At the optB86b-vdW level, a (001)-oriented film of AuSn4 (around 10 angstroms thick, outermost tin swapped out for indium) shows a density of states within about 0.2 eV of the Fermi level of 0.531 states/eV per atom. At the HSE12 level, W3VS4Se4 [P3m1] shows a largest spin moment on one atom of 1.195 μB. According to WC, the (100) face of TiCu2 [#63] (d_slab = 7.9 Å) (remark: doubtful: it includes the strain energy of another functional's geometry) has a surface energy of 2.58 J/m². At the PET-OMAD-S (machine-learned potential) level, Pb at the Cu position in rhombohedral LaCuO3 (1 of 8 replaced) shows a substitution energy of -0.77 eV. At the LDA level, Bi at the Te position (3-fold site) in Cr4VTe8 [#164] (1 of 16 replaced) (remark: doubtful) shows a net spin moment of the cell of 26.29 μB. At the MACE-MPA-0 (machine-learned potential) level, Cu3NiAl6 [#38] shows a volume of 13.8 Å³ per atom. According to r2SCAN+SOC, a neutral Pt vacancy (4-fold site) in LaPt4Zn2Al [R-3m] (32-atom cell) has a density of states within about 0.4 eV of the Fermi level of 0.397 states/eV per atom. According to TM, Os substituting for Fe in FeAl [Pm-3m] (1 in 16) (remark: doubtful: it includes the strain energy of another functional's geometry) has a substitution energy of -0.03 eV. At the PET-OMat-S (machine-learned potential) level, BaSr3V2O8 [#38] shows a bulk modulus of 108 GPa. According to r2SCAN+SOC, the (110) face of Ag7Cu3 [#99] (d_slab = 8.0 Å) (remark: doubtful: it includes the strain energy of another functional's geometry) has a surface energy of 1.13 J/m². According to PBEsol+D3, Ca4Zn2Cd2AsP3 [Pm] (remark: doubtful: it includes the strain energy of another functional's geometry) has an energy of mixing from Ca2ZnCdP2 and Ca2ZnCdAs2 in the P2/m structure of 0.431 meV/atom. According to HSE06, Sb substituting for Lu in fergusonite LuNbO4 [C2/c] (12.5% Sb) has a lattice constant a of 6.974 Å, a lattice constant b of 10.89 Å, a lattice constant c of 5.029 Å, a mean distance from the doped site to its 8 nearest neighbours of 2.405 Å and a change in volume per atom of 0.800 %. According to r2SCAN, Zr2N2O [#12] has a volume of 14.0 Å³ per atom. At the r2SCAN level, a (010)-oriented film of Au2Zn2Al (film thickness ~14 Å, plane indexed on the ordered lattice, Pd replacing the outermost Au atoms) (remark: doubtful: the cells may differ in a second way, such as a distortion that only some of them made, so their differences needn't come from the stated change) shows a work function of 4.48 eV. At the HISS level, the (11-20) face of MgCd2ZnS4 [#160] (d_slab = 8.0 Å) shows a calculated band gap of 3.63 eV. At the PBEsol+DMFT level, IrPd2AgO6 [R3] shows a largest lasting moment of a d shell in the paramagnet of 0.237 μB, a largest instantaneous moment of a d shell of 1.163 μB and a mass enhancement of the quasiparticles of 1.103.